amorphous Zr67Al33 oxide by r2SCAN+rVV10 (remark: a learned potential made the glass; this method failed its lab check; its conductivities tend to be low) => vibrational thermal conductivity at 600 K in the Allen–Feldman model 1.26 W/m·K
amorphous 70.1ZnO·18.8Ga2O3·11Al2O3 by r2SCAN+rVV10 (remark: a learned potential made the glass; this method failed its lab check; its conductivities tend to be low) => vibrational thermal conductivity at 100 K in the Allen–Feldman model 0.440 W/m·K, vibrational thermal conductivity at 150 K in the Allen–Feldman model 0.569 W/m·K, vibrational thermal conductivity at 200 K in the Allen–Feldman model 0.655 W/m·K, vibrational thermal conductivity at 250 K in the Allen–Feldman model 0.715 W/m·K, vibrational thermal conductivity at 400 K in the Allen–Feldman model 0.809 W/m·K, vibrational thermal conductivity at 500 K in the Allen–Feldman model 0.839 W/m·K
amorphous Ge6Se74Te20 by r2SCAN+rVV10 (remark: a learned potential made the glass; this method failed its lab check; its conductivities tend to be low) => vibrational thermal conductivity at 600 K in the Allen–Feldman model 0.138 W/m·K
amorphous Si84Ba6B5La5 oxynitride with 22% N by r2SCAN+rVV10 (remark: a learned potential made the glass; this method failed its lab check; its conductivities tend to be low) => vibrational thermal conductivity at 600 K in the Allen–Feldman model 0.978 W/m·K
amorphous 75SiO2·25CaO by r2SCAN+rVV10 (remark: a learned potential made the glass; this method failed its lab check; its conductivities tend to be low) => vibrational thermal conductivity at 100 K in the Allen–Feldman model 0.433 W/m·K, vibrational thermal conductivity at 150 K in the Allen–Feldman model 0.593 W/m·K, vibrational thermal conductivity at 200 K in the Allen–Feldman model 0.701 W/m·K, vibrational thermal conductivity at 250 K in the Allen–Feldman model 0.778 W/m·K, vibrational thermal conductivity at 400 K in the Allen–Feldman model 0.915 W/m·K, vibrational thermal conductivity at 500 K in the Allen–Feldman model 0.964 W/m·K
amorphous Si73C27 at 2.223 g/cm³ by r2SCAN+rVV10 (remark: a learned potential made the glass; this method failed its lab check; its conductivities tend to be low) => vibrational thermal conductivity at 600 K in the Allen–Feldman model 0.769 W/m·K
amorphous Zr72Si21Al7 oxide by r2SCAN+rVV10 (remark: a learned potential made the glass; this method failed its lab check; its conductivities tend to be low) => vibrational thermal conductivity at 600 K in the Allen–Feldman model 1.13 W/m·K
amorphous 60.1SiO2·18.2Y2O3·16.8Al2O3·4.9B2O3 by r2SCAN+rVV10 (remark: a learned potential made the glass; this method failed its lab check; its conductivities tend to be low) => vibrational thermal conductivity at 600 K in the Allen–Feldman model 0.961 W/m·K
amorphous Si53Al47 oxynitride with 7% N by r2SCAN+rVV10 (remark: a learned potential made the glass; this method failed its lab check; its conductivities tend to be low) => vibrational thermal conductivity at 100 K in the Allen–Feldman model 0.472 W/m·K, vibrational thermal conductivity at 150 K in the Allen–Feldman model 0.699 W/m·K, vibrational thermal conductivity at 200 K in the Allen–Feldman model 0.865 W/m·K, vibrational thermal conductivity at 250 K in the Allen–Feldman model 0.987 W/m·K, vibrational thermal conductivity at 400 K in the Allen–Feldman model 1.20 W/m·K, vibrational thermal conductivity at 500 K in the Allen–Feldman model 1.27 W/m·K
a-Si24Se76 by r2SCAN+rVV10 (remark: a learned potential made the glass; this method failed its lab check; its conductivities tend to be low) => vibrational thermal conductivity at 600 K in the Allen–Feldman model 0.144 W/m·K
amorphous Hf76Al19Nb5 oxide by r2SCAN+rVV10 (remark: a learned potential made the glass; this method failed its lab check; its conductivities tend to be low) => vibrational thermal conductivity at 600 K in the Allen–Feldman model 1.01 W/m·K
amorphous 52Ta2O5·26Ga2O3·22Bi2O3 by r2SCAN+rVV10 (remark: a learned potential made the glass; this method failed its lab check; its conductivities tend to be low) => vibrational thermal conductivity at 600 K in the Allen–Feldman model 0.716 W/m·K
amorphous 44.9In2O3·43.5HfO2·11.6SnO2 by r2SCAN+rVV10 (remark: a learned potential made the glass; this method failed its lab check; its conductivities tend to be low) => vibrational thermal conductivity at 600 K in the Allen–Feldman model 0.941 W/m·K
amorphous 83.1HfO2·9.3Ta2O5·7.7ZrO2 by r2SCAN+rVV10 (remark: a learned potential made the glass; this method failed its lab check; its conductivities tend to be low) => vibrational thermal conductivity at 100 K in the Allen–Feldman model 0.420 W/m·K, vibrational thermal conductivity at 150 K in the Allen–Feldman model 0.580 W/m·K, vibrational thermal conductivity at 200 K in the Allen–Feldman model 0.703 W/m·K, vibrational thermal conductivity at 250 K in the Allen–Feldman model 0.793 W/m·K, vibrational thermal conductivity at 400 K in the Allen–Feldman model 0.941 W/m·K, vibrational thermal conductivity at 500 K in the Allen–Feldman model 0.988 W/m·K
a-Si26C61N13 (ρ = 2.732 g/cm³) by r2SCAN+rVV10 (remark: a learned potential made the glass; this method failed its lab check; its conductivities tend to be low) => vibrational thermal conductivity at 600 K in the Allen–Feldman model 1.75 W/m·K
amorphous Ta67Ge24Ba9 oxide by r2SCAN+rVV10 (remark: a learned potential made the glass; this method failed its lab check; its conductivities tend to be low) => vibrational thermal conductivity at 100 K in the Allen–Feldman model 0.334 W/m·K, vibrational thermal conductivity at 150 K in the Allen–Feldman model 0.440 W/m·K, vibrational thermal conductivity at 200 K in the Allen–Feldman model 0.516 W/m·K, vibrational thermal conductivity at 250 K in the Allen–Feldman model 0.571 W/m·K, vibrational thermal conductivity at 400 K in the Allen–Feldman model 0.667 W/m·K, vibrational thermal conductivity at 500 K in the Allen–Feldman model 0.699 W/m·K
a-Si45As6Se49 by r2SCAN+rVV10 (remark: a learned potential made the glass; this method failed its lab check; its conductivities tend to be low) => vibrational thermal conductivity at 600 K in the Allen–Feldman model 0.213 W/m·K
amorphous 40.8Nb2O5·59.2SiO2 by r2SCAN+rVV10 (remark: a learned potential made the glass; the cells have voids; this method failed its lab check; its conductivities tend to be low) => vibrational thermal conductivity at 100 K in the Allen–Feldman model 0.371 W/m·K, vibrational thermal conductivity at 150 K in the Allen–Feldman model 0.495 W/m·K, vibrational thermal conductivity at 200 K in the Allen–Feldman model 0.581 W/m·K, vibrational thermal conductivity at 250 K in the Allen–Feldman model 0.645 W/m·K, vibrational thermal conductivity at 400 K in the Allen–Feldman model 0.760 W/m·K, vibrational thermal conductivity at 500 K in the Allen–Feldman model 0.801 W/m·K
amorphous Si56Mg36Al8 oxide by r2SCAN+rVV10 (remark: a learned potential made the glass; this method failed its lab check; its conductivities tend to be low) => vibrational thermal conductivity at 100 K in the Allen–Feldman model 0.474 W/m·K, vibrational thermal conductivity at 150 K in the Allen–Feldman model 0.684 W/m·K, vibrational thermal conductivity at 200 K in the Allen–Feldman model 0.829 W/m·K, vibrational thermal conductivity at 250 K in the Allen–Feldman model 0.931 W/m·K, vibrational thermal conductivity at 400 K in the Allen–Feldman model 1.10 W/m·K, vibrational thermal conductivity at 500 K in the Allen–Feldman model 1.16 W/m·K
a-Ge8Te20Se72 by r2SCAN+rVV10 (remark: a learned potential made the glass; this method failed its lab check; its conductivities tend to be low) => vibrational thermal conductivity at 600 K in the Allen–Feldman model 0.133 W/m·K
a-Ge34Te37Se29 by r2SCAN+rVV10 (remark: a learned potential made the glass; this method failed its lab check; its conductivities tend to be low) => vibrational thermal conductivity at 600 K in the Allen–Feldman model 0.143 W/m·K
amorphous 51.4TiO2·36.9GeO2·11.7Ta2O5 by r2SCAN+rVV10 (remark: a learned potential made the glass; this method failed its lab check; its conductivities tend to be low) => vibrational thermal conductivity at 600 K in the Allen–Feldman model 0.914 W/m·K
amorphous 47.9TiO2·22.7Al2O3·29.4HfO2 by r2SCAN+rVV10 (remark: a learned potential made the glass; this method failed its lab check; its conductivities tend to be low) => vibrational thermal conductivity at 100 K in the Allen–Feldman model 0.412 W/m·K, vibrational thermal conductivity at 150 K in the Allen–Feldman model 0.627 W/m·K, vibrational thermal conductivity at 200 K in the Allen–Feldman model 0.794 W/m·K, vibrational thermal conductivity at 250 K in the Allen–Feldman model 0.917 W/m·K, vibrational thermal conductivity at 400 K in the Allen–Feldman model 1.13 W/m·K, vibrational thermal conductivity at 500 K in the Allen–Feldman model 1.19 W/m·K
amorphous Sn61Ga32Zn7 oxide by r2SCAN+rVV10 (remark: a learned potential made the glass; this method failed its lab check; its conductivities tend to be low) => vibrational thermal conductivity at 100 K in the Allen–Feldman model 0.448 W/m·K, vibrational thermal conductivity at 150 K in the Allen–Feldman model 0.606 W/m·K, vibrational thermal conductivity at 200 K in the Allen–Feldman model 0.716 W/m·K, vibrational thermal conductivity at 250 K in the Allen–Feldman model 0.794 W/m·K, vibrational thermal conductivity at 400 K in the Allen–Feldman model 0.918 W/m·K, vibrational thermal conductivity at 500 K in the Allen–Feldman model 0.955 W/m·K